- PdTiF$_6$ [R-3]: DFT-r2SCAN net magnetic moment 0.0 μB/atom
- Ca$_8$ZnIn$_2$ [C2/m]: DFT-r2SCAN net magnetic moment 0.0 μB/atom
- Hf$_6$MnSb$_2$ [P-62m]: DFT-r2SCAN net magnetic moment 0.0 μB/atom
- CoRh$_5$Ir$_2$ [I4/mmm]: DFT-r2SCAN net magnetic moment 0.0 μB/atom